Relaxed structures from a DFT study of interstitial H in amorphous Sn-Zn oxide (Sn:Zn = 1:2)

They can include metastable forms and reference structures, such as a clean host or a free molecule. Learned potentials proposed many of the starting structures, and made any amorphous part.

A periodic cell (HO88Sn22Zn44, charge -1), relaxed in r2SCAN:
155
Lattice="12.3919 0 0 0 12.3919 0 0 0 12.3919" pbc="T T T"
Sn 8.443 10.548 0.148
O 9.667 12.326 0.143
O 2.298 2.517 0.152
O 3.377 5.554 0.258
O 4.603 0.732 0.423
O 2.166 8.759 0.382
O 7.149 8.999 0.484
Zn 4.031 9.275 0.46
Zn 8.043 1.17 0.612
Sn 1.7 6.742 0.553
Zn 2.676 0.649 0.662
O 0.393 5.03 0.717
O 6.955 11.837 0.653
O 12.055 7.509 0.915
O 12.298 10.397 1.009
Zn 3.249 3.81 1.23
O 5.292 3.485 1.309
Zn 5.443 5.534 1.388
Sn 11.015 5.851 1.471
O 7.511 6.016 1.461
Sn 10.873 9.086 1.509
O 0.076 2.425 1.83
Zn 5.578 0.192 2.031
Zn 7.632 7.909 1.985
Zn 10.199 12.354 1.968
Zn 10.615 2.693 2.071
O 9.822 4.443 2.096
O 9.412 10.411 2.095
O 8.989 1.572 2.173
O 9.618 7.546 2.275
O 4.454 8.982 2.261
O 1.948 0.321 2.453
O 2.116 6.9 2.499
Zn 0.494 11.46 2.495
Zn 8.199 5.07 2.962
O 3.17 3.214 3.111
Zn 1.475 2.142 3.18
Zn 2.809 8.607 3.22
O 6.303 1.41 3.321
Sn 5.355 3.233 3.341
O 5.054 5.314 3.262
Sn 5.999 10.001 3.304
O 11.418 8.959 3.536
O 4.604 11.609 3.474
O 11.331 12.143 3.455
O 11.466 6.003 3.578
Zn 1.074 5.967 3.748
O 7.318 3.684 3.837
O 6.681 7.741 3.8
O 1.555 10.119 3.802
Zn 2.724 11.729 3.906
Sn 8.25 1.839 4.069
Zn 9.781 10.829 4.14
O 10.22 2.619 4.24
Sn 10.115 7.533 4.292
Zn 4.93 6.784 4.414
H 7.282 8.018 4.518
O 8.531 12.264 4.521
Zn 10.476 4.472 4.626
O 8.966 5.894 4.724
Zn 11.327 1.09 4.932
O 0.782 1.862 5.049
O 3.881 8.35 4.99
O 8.965 9.07 5.037
Zn 3.245 4.17 5.051
O 1.449 4.733 5.124
O 1.135 7.482 5.11
Sn 0.242 9.352 5.14
O 4.771 2.95 5.266
Zn 4.84 12.021 5.413
O 5.989 10.318 5.471
O 11.208 10.656 5.767
O 2.914 12.217 5.801
O 3.802 5.897 6.039
Zn 7.444 11.707 6.012
O 8.041 2.199 6.051
Zn 0.402 3.472 6.108
O 11.106 7.922 6.101
Zn 7.717 5.614 6.17
O 11.333 4.769 6.403
Zn 12.348 6.376 6.401
Sn 2.672 7.575 6.463
Zn 5.427 8.859 6.54
Zn 1.774 1.176 6.619
O 5.935 0.447 6.729
Sn 6.125 2.459 6.776
O 6.54 7.223 6.788
O 1.441 9.401 6.832
O 10.977 1.097 6.86
Sn 9.796 9.478 6.919
O 6.438 4.408 6.998
Zn 2.498 10.955 7.253
O 8.54 11.022 7.408
Zn 9.432 2.05 7.528
Zn 5.026 5.723 7.469
Zn 11.551 11.827 7.511
O 1.508 2.778 7.796
O 1.217 6.93 7.839
O 3.988 8.199 7.825
O 4.492 2.33 8.028
O 8.535 5.683 8.026
O 1.076 12.192 8.042
Zn 10.366 5.167 8.156
O 11.177 10.077 8.327
O 4.09 10.928 8.284
O 8.898 8.539 8.41
Zn 4.689 0.375 8.543
O 7.438 2.29 8.545
O 10.531 3.318 8.69
Sn 7.376 7.277 8.686
Zn 0.514 9.024 8.689
Zn 12.287 2.643 8.985
Zn 7.29 4.262 8.958
Zn 7.559 10.338 8.954
O 3.123 5.161 9.068
O 5.883 5.811 9.213
O 6.205 8.982 9.188
Sn 3.059 3.03 9.284
O 11.557 5.994 9.436
Sn 1.143 5.727 9.492
Sn 4.077 9.345 9.544
O 6.15 12.13 9.73
O 3.059 1.063 9.794
O 2.027 9.854 9.806
O 9.651 1.196 9.85
Sn 7.748 0.852 9.95
Sn 1.418 12.34 10.049
Zn 10.467 10.083 10.219
O 1.137 3.841 10.269
Zn 9.83 3.197 10.533
O 12.057 8.7 10.503
O 8.547 10.998 10.497
O 0.205 1.492 10.6
O 7.874 7.339 10.649
O 12.072 11.319 10.648
O 4.422 3.591 10.71
O 8.245 4.263 10.667
Sn 4.392 5.666 10.732
O 4.353 7.701 10.796
Zn 11.03 7.177 10.939
O 1.602 6.85 10.973
Zn 10.927 0.526 11.195
Zn 6.233 8.343 11.298
O 4.758 10.136 11.333
O 7.096 1.846 11.543
Zn 5.487 11.878 11.608
Sn 0.918 9.889 11.666
O 2.034 11.638 11.846
Sn 8.004 5.781 11.879
Zn 5.287 2.454 12.031
O 5.96 5.842 11.957
O 10.846 2.865 12.106
O 10.001 6.091 12.118
O 9.965 9.27 12.081
Sn 0.422 3.067 12.269

A periodic cell (HO88Sn22Zn44, charge -1), relaxed in HSE06:
155
Lattice="12.3919 0 0 0 12.3919 0 0 0 12.3919" pbc="T T T"
O 2.283 2.526 0.168
O 3.325 5.557 0.161
Sn 8.439 10.543 0.162
O 9.661 12.318 0.162
O 2.154 8.706 0.284
O 4.595 0.709 0.409
O 7.147 8.999 0.482
Zn 3.985 9.284 0.466
Zn 8.042 1.149 0.616
Sn 1.689 6.724 0.579
Zn 2.667 0.646 0.658
O 6.954 11.827 0.657
O 0.418 5.008 0.859
O 12.068 7.515 0.984
O 12.323 10.375 0.999
Zn 3.261 3.838 1.213
O 5.289 3.496 1.294
Zn 5.547 5.509 1.382
O 7.575 6.015 1.427
Sn 11.022 5.869 1.497
Sn 10.878 9.095 1.518
O 0.057 2.357 1.819
Zn 5.558 0.198 2.033
Zn 10.603 2.713 2.041
Zn 7.654 7.922 1.979
Zn 10.166 12.351 1.998
O 9.413 10.409 2.111
O 8.991 1.587 2.17
O 9.865 4.474 2.183
O 9.629 7.559 2.29
O 4.419 9.051 2.266
O 1.953 0.304 2.451
O 2.155 6.907 2.497
Zn 0.487 11.451 2.5
Zn 8.206 5.094 2.977
O 3.193 3.207 3.091
Zn 1.482 2.131 3.167
O 5.068 5.31 3.237
Zn 2.803 8.618 3.242
O 6.314 1.438 3.275
Sn 5.359 3.236 3.326
Sn 5.981 10.026 3.309
O 11.416 8.976 3.547
O 4.607 11.635 3.502
O 11.331 12.136 3.46
O 11.475 6.046 3.595
Zn 1.073 5.994 3.742
O 7.316 3.688 3.812
O 6.692 7.721 3.78
O 1.543 10.124 3.825
Zn 2.721 11.729 3.92
Sn 8.246 1.852 4.057
Zn 9.778 10.832 4.149
O 10.198 2.619 4.252
Sn 10.126 7.545 4.295
Zn 4.94 6.782 4.394
H 7.285 8.018 4.489
O 8.519 12.281 4.505
Zn 10.485 4.484 4.59
O 8.975 5.917 4.728
Zn 11.325 1.106 4.921
O 0.785 1.867 5.047
Zn 3.268 4.181 5.025
O 3.883 8.339 4.982
O 8.972 9.064 5.044
O 1.476 4.734 5.085
O 1.141 7.498 5.116
Sn 0.235 9.35 5.15
O 4.792 2.957 5.251
O 5.98 10.324 5.477
Zn 4.813 11.999 5.457
O 11.206 10.643 5.776
O 2.891 12.202 5.827
O 8.01 2.191 6.035
O 3.82 5.905 6.031
Zn 7.441 11.724 6.006
Zn 0.439 3.495 6.093
O 11.107 7.931 6.101
Zn 7.732 5.627 6.178
O 11.348 4.769 6.369
Zn 12.343 6.393 6.42
Sn 2.682 7.569 6.448
Zn 5.435 8.856 6.537
Zn 1.745 1.172 6.628
O 5.925 0.462 6.738
O 10.96 1.077 6.847
Sn 6.114 2.465 6.771
O 6.542 7.218 6.796
O 1.421 9.396 6.839
Sn 9.788 9.485 6.909
O 6.452 4.4 6.992
Zn 2.473 10.951 7.292
Zn 5.064 5.737 7.445
O 8.53 11.017 7.394
Zn 9.426 2.046 7.491
Zn 11.534 11.822 7.519
O 1.507 2.793 7.802
O 1.283 6.876 7.809
O 3.983 8.226 7.793
O 4.487 2.34 8.035
O 8.537 5.695 8.03
Zn 10.36 5.128 8.108
O 1.058 12.202 8.081
O 11.139 10.079 8.327
O 4.064 10.937 8.326
O 8.872 8.552 8.38
O 7.438 2.292 8.54
Zn 4.69 0.377 8.552
O 10.516 3.29 8.682
Sn 7.38 7.283 8.682
Zn 0.488 9.08 8.69
Zn 12.289 2.67 9.013
Zn 7.311 4.267 8.956
Zn 7.578 10.322 8.961
O 3.146 5.171 9.11
O 5.905 5.807 9.207
O 6.194 8.974 9.174
Sn 3.063 3.034 9.293
O 11.618 5.938 9.305
Sn 1.187 5.681 9.446
Sn 4.067 9.323 9.532
O 3.027 1.088 9.799
O 2.034 9.772 9.809
O 6.151 12.155 9.752
O 9.619 1.205 9.905
Sn 7.724 0.887 9.959
Sn 1.383 0.007 10.074
Zn 10.423 9.998 10.232
O 1.183 3.815 10.255
Zn 9.832 3.2 10.54
O 12.017 8.741 10.5
O 8.541 10.975 10.516
O 7.862 7.368 10.634
O 12.086 11.318 10.617
O 0.153 1.51 10.655
O 4.444 3.585 10.703
O 8.255 4.297 10.679
Sn 4.458 5.643 10.729
O 4.289 7.657 10.736
Zn 11.354 7.006 10.963
O 1.131 6.704 11.075
Zn 10.895 0.44 11.171
Zn 6.207 8.341 11.294
O 4.77 10.081 11.328
O 7.104 1.863 11.556
Sn 0.907 9.889 11.634
Zn 5.492 11.832 11.618
O 2.034 11.628 11.814
Sn 8.072 5.837 11.854
Zn 5.288 2.432 12.035
O 5.993 5.908 11.959
O 10.857 3.035 12.13
O 10.069 6.111 12.118
O 9.957 9.295 12.127
Sn 0.417 3.08 12.312

A periodic cell (O88Sn22Zn44), relaxed in r2SCAN:
154
Lattice="12.3919 0 0 0 12.3919 0 0 0 12.3919" pbc="T T T"
O 2.312 2.518 0.148
O 3.311 5.546 0.123
O 9.661 12.345 0.126
Sn 8.424 10.545 0.165
O 2.104 8.726 0.309
O 4.622 0.702 0.421
Zn 3.865 9.507 0.379
Sn 1.656 6.702 0.505
Zn 2.688 0.647 0.634
Zn 8.073 1.181 0.593
O 7.102 9.035 0.562
O 0.368 4.993 0.743
O 6.951 11.839 0.688
O 12.052 7.525 0.953
O 12.28 10.421 1.022
Zn 3.265 3.848 1.176
O 5.307 3.502 1.268
Zn 5.556 5.531 1.408
Sn 11.004 5.872 1.476
O 7.57 6.008 1.466
Sn 10.846 9.103 1.522
O 0.072 2.348 1.793
Zn 10.193 12.353 1.946
Zn 5.619 0.094 2.015
O 9.838 4.42 2.043
Zn 10.622 2.67 2.088
Zn 7.573 7.928 2.052
O 9.379 10.437 2.12
O 8.953 1.562 2.197
O 4.156 9.24 2.188
O 9.586 7.564 2.284
O 2.093 6.809 2.443
O 2.018 0.319 2.453
Zn 0.489 11.534 2.477
Zn 8.242 5.017 2.954
Zn 2.513 8.587 3.026
Zn 1.499 2.15 3.134
O 3.181 3.256 3.076
Sn 5.337 3.234 3.3
O 5.119 5.292 3.262
O 6.136 1.334 3.447
O 11.318 12.184 3.445
O 11.413 8.96 3.527
O 4.706 11.54 3.51
O 11.441 6.013 3.58
O 6.408 8.008 3.585
O 7.312 3.604 3.747
Zn 1.035 5.957 3.755
Sn 5.27 9.623 3.846
O 1.51 10.173 3.769
Zn 2.755 11.701 3.909
Sn 8.269 1.826 4.11
O 10.225 2.636 4.226
Zn 9.761 10.876 4.153
Sn 10.065 7.577 4.303
Zn 5.077 6.762 4.439
O 8.443 12.257 4.526
Zn 10.483 4.491 4.623
O 8.94 5.903 4.705
O 3.827 8.451 4.76
Zn 11.373 1.129 4.913
Zn 4.868 0.534 5.012
O 0.807 1.927 5.004
Zn 3.292 4.213 5.04
O 1.165 7.543 5.046
O 9.005 9.154 5.053
Sn 0.215 9.39 5.128
O 4.75 2.853 5.248
O 1.516 4.807 5.174
O 6.005 10.236 5.595
O 3.026 12.389 5.707
O 11.225 10.721 5.758
O 3.898 6.024 5.938
Zn 7.325 11.664 5.998
O 8.096 2.275 6.08
Zn 0.439 3.518 6.093
O 11.127 7.961 6.091
Zn 7.736 5.665 6.189
O 11.363 4.806 6.364
Zn 12.371 6.431 6.412
Sn 2.713 7.677 6.365
O 5.91 0.522 6.638
Zn 1.794 1.236 6.583
O 11.052 1.149 6.843
Sn 6.183 2.518 6.84
O 6.59 7.211 6.838
O 1.503 9.485 6.759
O 6.401 4.471 6.939
Zn 5.682 8.98 6.945
Sn 9.797 9.547 6.923
Zn 2.61 11.049 7.101
O 8.498 11.06 7.398
Zn 9.496 2.062 7.532
Zn 5.044 5.83 7.473
Zn 11.618 11.872 7.485
O 1.536 2.818 7.778
O 1.303 6.992 7.778
O 3.994 8.205 7.774
O 4.501 2.353 8.019
O 1.154 12.214 7.991
Zn 10.379 5.158 8.092
O 8.55 5.674 8.063
O 11.191 10.146 8.307
O 4.099 10.935 8.261
O 8.955 8.577 8.44
Zn 4.707 0.38 8.462
O 7.422 2.349 8.58
Zn 0.525 9.104 8.648
O 10.555 3.335 8.695
Sn 7.449 7.299 8.722
Zn 12.318 2.658 8.97
Zn 7.297 4.294 9.003
O 3.19 5.189 9.046
O 6.187 9.026 8.951
Zn 7.557 10.382 8.974
O 5.932 5.819 9.234
Sn 3.079 3.023 9.296
O 11.639 5.982 9.264
Sn 1.218 5.712 9.379
Sn 4.047 9.353 9.506
O 6.161 12.148 9.681
O 3.103 1.054 9.798
O 9.662 1.207 9.791
O 2.018 9.873 9.794
Sn 7.768 0.851 9.93
Sn 1.458 12.326 10.018
O 1.215 3.85 10.239
Zn 10.43 10.064 10.206
Zn 9.819 3.24 10.518
O 11.999 8.772 10.458
O 8.522 11.023 10.515
O 0.26 1.503 10.566
O 12.081 11.364 10.63
O 4.477 3.594 10.7
O 8.234 4.312 10.728
Sn 4.455 5.656 10.718
O 7.804 7.46 10.694
O 4.284 7.692 10.701
Zn 11.344 7.044 10.915
O 1.185 6.787 10.986
Zn 10.937 0.578 11.18
O 4.825 10.115 11.275
O 7.107 1.822 11.53
Zn 6.104 8.256 11.483
Zn 5.519 11.891 11.566
Sn 0.844 9.915 11.652
O 2.071 11.601 11.838
Sn 8.072 5.881 11.886
Zn 5.298 2.421 12.019
O 5.96 6.037 12
O 10.857 2.801 12.052
O 10.079 6.125 12.066
O 9.949 9.309 12.105
Sn 0.428 3.049 12.252
